First-principles data

| formula | space group | case | theory | remark | result | measured |
|---|---|---|---|---|---|---|
| Zr₃Ta₂Ga₃C (213̄0) surface | P6₃/mcm | - | r²SCAN | - | E_vac − EF 4.57 eV | - |
| KLi2SbTe4 | I-42m | (301) surface | r2SCAN+rVV10 | perhaps lowered by a distortion | γ_surf 0.33 J/m2 | - |
| MgZnTe₂ (112) surface | P4̄m2 | - | r²SCAN | - | IP 5.75 eV | - |
| BaRh₂Sn | P6₃/mmc | - | r²SCAN | - | average volume per atom 25.3 A^3/atom | - |
| Be2GaAl3O8 | P21/c | - | r²SCAN | - | density 4.22 g/cm3; formation energy with respect to competing phases 17 meV/atom; cohesive energy Ec 6.13 eV atom⁻¹ | - |
| Ba₉H₂F₁₆ | I4/mmm | - | HSE06 | - | theoretical band-gap energy 4.34 eV | - |
| rutile tin dioxide | - | - | r²SCAN | - | density 6.90 g/cm3; formation energy with respect to competing phases -514 meV/atom; cohesive energy Ec 4.85 eV atom⁻¹ | density 6.992 g/cm³ (cassiterite, X-ray density), cohesive energy 330 kcal/mol (atomization energy per formula unit) |
| Ga4SeS3 | R3m | - | HSE06 | - | theoretical minimum direct band gap 2.43 eV; theoretical band gap including spin-orbit coupling 2.43 eV | - |
| Hg₂PdAu₂F₁₈ | P3̄ | - | r2SCAN+rVV10 | - | density 6.53 g/cm3; formation energy with respect to competing phases 16 meV/atom; cohesive energy Ec 2.59 eV atom⁻¹ | - |
| Hf2Ta2N5 | C2/m | - | r²SCAN | - | modulus of rigidity (G) 162 GPa; elastic modulus (E) 405 GPa | - |
| 6R-tantalum disulfide | - | - | r2SCAN+rVV10 | the magnetic order is undecided | maximum on-site magnetic moment 0.22 μ_B; magnetic polarization J 0.05 T; magnitude of the spin polarization at the Fermi level 33 % | - |
| NbMnCo₂ (110) surface | Fm3̄m | - | r²SCAN | - | E_vac − EF 4.59 eV | - |
| TiTa₂O₆ | P4₂/mnm | - | r²SCAN | - | density 8.06 g/cm3; formation energy with respect to competing phases 24 meV/atom; cohesive energy Ec 7.23 eV atom⁻¹; N(EF) 0.07 per eV per atom | - |
| Mg6OsTe35O78 | P1 | - | r²SCAN | the magnetic order is undecided | magnetization M 0.02 Bohr magnetons per atom | - |
| Ba₈Bi₃AsSe₂ | C2 | - | HSEsol | - | magnetization M 0.00 Bohr magnetons per atom | - |
| Au2SiS3 | P-1 | (101) surface | r²SCAN | - | γ_surf 0.16 J/m2 | - |
| GaP₆N₁₁ | Cm | - | the Wannier-Mott model (on r2SCAN's masses and permittivity) | by the Wannier-Mott model | theoretical exciton binding energy Eb accounted for in the optical band gap 0.23 eV | - |
| Li2Hg3Cd6GeTe4Se8 | P222 | - | r2SCAN+rVV10 | - | density 5.95 g/cm3; formation energy with respect to competing phases 48 meV/atom; cohesive energy Ec 2.60 eV atom⁻¹ | - |
| half-Heusler TiCoSb | F-43m | - | r2SCAN+rVV10 | - | density 7.64 g/cm3; formation energy with respect to competing phases -284 meV/atom; cohesive energy Ec 4.90 eV atom⁻¹ | - |
| Al4PS2Br5 | Cmc21 | - | an optimally tuned hybrid (PBE-based, with a spin-orbit correction) | - | theoretical optimally tuned hybrid-functional separation between the lowest direct gap and the fundamental gap 0.15 eV | - |
| TaW2Mo2 | I4/mmm | (112) surface | r²SCAN | - | γ_surf 3.54 J/m2 | - |
| Sr₂LaAlO₅ | Pbcm | - | HSE06 | - | theoretical minimum direct band gap 5.57 eV; density 5.40 g/cm3; formation energy with respect to competing phases 21 meV/atom | - |
| MgCo₂Ga₄Ge | P2 | - | rev-vdW-DF2 | - | average volume per atom 15.8 A^3/atom | - |
| K₃WO₅ | P4/nmm | - | r2SCAN+U | - | modulus of rigidity (G) 12 GPa; elastic modulus (E) 32 GPa | - |